At the LAK on r2SCAN geometries level, an In atom (bonded to 6 O; 3.99 Å from the defect) at an O vacancy (charge 0; the missing O was bonded to 2 In and 2 Zn; nearest metals In at 1.4 Å, Zn at 1.8 Å, In at 2.4 Å, Zn at 2.8 Å and In at 3.8 Å) in amorphous form of InGaZnO4 (remark: such values missed their lab check, which had only other elements; a learned potential made the glass) shows a ¹¹⁵In NQCC (C_Q) of -174 MHz.